Within DFT (r2SCAN), ZrTi7Au2Ag2 [I4mm, #107] (under biaxial strain of +2.25% in the (001) plane) is found to have a density of states within about 0.4 eV of the Fermi level of 0.668 states/eV per atom, an energy relative to the unstrained cell of 4.970 meV/atom and a mean in-plane stress, positive in tension of 2.238 GPa.
RbMg4P3 [R-3m, #166] was studied in MACE-MPA-0 (machine-learned potential), where its energy of formation equals -0.64 eV per atom.
Within DFT (r2SCAN), Fr3CuAg2As2 [C2/m, #12] is found to have a mean electron mass of 0.32 electron masses.
MgPt2Si2 [Cmcm, #63] was studied in DFT (PBEsol), where its volume equals 16.3 Å³ per atom.
V2O5 [P-1, #2] was studied in GW (G0W0 from HSE06), where its theoretical band gap equals 4.47 eV. Experiment gives V2O5 (Pmmn) a band gap of 2.3 eV.
BaAl2NbO6 [I-42m, #121] was studied in DFT (PBEsol), where its volume equals 10.5 Å³ per atom.
Within rev-vdW-DF2, LiH2I [P21/m, #11] (under biaxial strain of +1.5% in the (001) plane) is found to have a theoretical band gap of 4.68 eV.
Within hybrid DFT (HSE06), AuCu3-type GdSn3 (remark: not the ground state) is found to have a density of states within about 0.2 eV of the Fermi level of 0.425 states/eV per atom and a largest spin moment on one atom of 7.110 μB.
CaAuAg3 [I4mm, #107] was studied in DFT (PBEsol) (remark: without LO-TO splitting), where its top optical phonon equals 180 cm⁻¹.
SrLa2Pd9 [R-3m] (at 8 GPa) was studied in BEEF-vdW, where its density of states within about 0.4 eV of the Fermi level equals 0.515 states/eV per atom.
Within DFT (r2SCAN), Y3PdZn2Al3 [P-62m] is found to have a density of states within about 0.2 eV of the Fermi level of 0.602 states/eV per atom.
SrLaNaSTe2 [Cmcm, #63] was studied in DFT (PBEsol), where its theoretical band gap equals 0.99 eV.
Ta3W3Cr2 [Immm] was studied in MACE-MPA-0 (machine-learned potential), where its volume equals 15.8 Å³ per atom.
RbMnS2 [I-4m2, #119] was studied in DFT (PBEsol) (remark: not the ground state), where its density equals 3.618 g/cm³, its mean distance to the nearest neighbour equals 2.542 Å, its lattice constant a equals 3.737 Å, its lattice constant c equals 13.45 Å and its mean distance from the S site to its 2 nearest neighbours equals 2.270 Å.
In5AlGa2PAs7 [Pm] (-4.5% biaxial strain in the (100) plane) was studied in PET-MAD-S 1.6 (machine-learned potential), where its volume equals 24.4 Å³ per atom.
hexagonal LiO was studied in PBEsol+D3(BJ), where its shear modulus (Hill average) equals 58.78 GPa, its Young's modulus (Hill average) equals 143.2 GPa, its elastic constant C11 equals 185.0 GPa, its elastic constant C12 equals 64.38 GPa and its elastic constant C13 equals 19.71 GPa.